First-principles data

crystal & symmetry & case & method & result \\
\hline
c-BP & - & (110) slab, 9.6 Å film & r2SCAN+D4 & E_vac − E_CBM 5.04 eV \\
TiMoSi2 & P21/m & - & SevenNet-0 (machine-learned potential) & volume 14.4 Å³ per atom \\